{"compound": "Rb3AgPu2O9", "space_group": "P-3m1", "method": "r2SCAN shifted to the HSE06 gap", "refractive index for 589 nm light polarised normal to the c axis": 2.76, "RI at 589 nm (along c)": 2.87}